DFT results

According to GGA-PBEsol, NiMnTiO4 (Imma, #74) has a magnetic moment of 0.43 Bohr magnetons per atom. According to HSE06 hybrid DFT, Li3Y3ZrO8 (C222, #21) has a magnetic moment of 0.00 Bohr magnetons per atom. According to r2SCAN meta-GGA, BaMnSi (P4/nmm, #129) has a magnetic moment of 0.00 Bohr magnetons per atom. At the HSE06 hybrid DFT level, chalcostibite copper antimony disulphide (Pnma, #62) shows a magnetic moment of 0.00 Bohr magnetons per atom. At the r2SCAN meta-GGA level, Na3LiBe2F8 (P-3m1, #164) shows a magnetic moment of 0.00 Bohr magnetons per atom. According to r2SCAN meta-GGA, BeGeP2 (Pna21, #33) has a magnetic moment of 0.00 Bohr magnetons per atom. At the r²SCAN+rVV10 level, CsLuGeS4 (R-3, #148) shows a magnetic moment of 0.00 Bohr magnetons per atom. At the r2SCAN meta-GGA level, Sc2Ti5B8O2 (Immm, #71) shows a magnetic moment of 0.00 Bohr magnetons per atom. At the r2SCAN meta-GGA level, Pb2CdTeO6 (P21/c, #14) shows a magnetic moment of 0.00 Bohr magnetons per atom. According to GGA-PBE, GdAsO4 (Cmcm) has a magnetic moment of 0.00 Bohr magnetons per atom. At the r²SCAN+U level, Ge2MoO6 (P42/mnm) shows a magnetic moment of 0.00 Bohr magnetons per atom. At the GGA-PBE level, K2Sn2O3 (I213) shows a magnetic moment of 0.00 Bohr magnetons per atom. According to r²SCAN+U, Tl2MnPdCl6 (C2, #5) has a magnetic moment of 0.00 Bohr magnetons per atom. According to r²SCAN+rVV10, CuInSiTe4 (I-4, #82) has a magnetic moment of 0.00 Bohr magnetons per atom. At the r²SCAN+U+rVV10 level, tungsten(III) fluoride (C2/m, #12) shows a magnetic moment of 0.00 Bohr magnetons per atom. At the r2SCAN meta-GGA level, PbThF6 (P321, #150) shows a magnetic moment of 0.00 Bohr magnetons per atom. At the r2SCAN meta-GGA level, Cs2RbAs7 (P1, #1) shows a magnetic moment of 0.00 Bohr magnetons per atom. According to r2SCAN meta-GGA, TiFeH4 (Cmcm, #63) has a magnetic moment of 0.33 Bohr magnetons per atom. According to r2SCAN meta-GGA, LaGaAlH (I41md, #109) has a magnetic moment of 0.00 Bohr magnetons per atom. At the HSE06 hybrid DFT level, ZnHfO3 (R-3, #148) shows a magnetic moment of 0.00 Bohr magnetons per atom. At the r2SCAN meta-GGA level, potassium monofluorocarbonate (I41cd, #110) shows a magnetic moment of 0.00 Bohr magnetons per atom. According to HSE06 hybrid DFT, LiBaAgS2 (I-4m2) has a magnetic moment of 0.00 Bohr magnetons per atom. At the HSEsol level, Li2CdAl2Te5 (P1, #1) shows a magnetic moment of 0.00 Bohr magnetons per atom. According to r²SCAN+rVV10, CsRa2Cl5 (I4/mcm, #140) has a magnetic moment of 0.00 Bohr magnetons per atom. According to r2SCAN meta-GGA, spinel cadmium dichromium tetraoxide has a magnetic moment of 0.00 Bohr magnetons per atom. At the r2SCAN meta-GGA level, ordered Cd0.5Zn0.5As2 (F222, #22) shows a magnetic moment of 0.00 Bohr magnetons per atom. At the r²SCAN+rVV10 level, IrSeI (Pnma) shows a magnetic moment of 0.00 Bohr magnetons per atom. According to optB86b-vdW, (PHICl)(PHI2) (P1) has a magnetic moment of 0.00 Bohr magnetons per atom. According to r²SCAN+U, Ra11VO13 (P4/mmm) (remark: the magnetic order is undecided) has a magnetic moment of 0.04 Bohr magnetons per atom. According to GGA-PBE, Na2MnS2 (Ibam, #72) has a magnetic moment of 0.00 Bohr magnetons per atom. According to r²SCAN+rVV10, BiMnO(AsO4) (P-1, #2) has a magnetic moment of 0.00 Bohr magnetons per atom. According to r²SCAN+rVV10, AsTeCl (P63mc) has a magnetic moment of 0.00 Bohr magnetons per atom.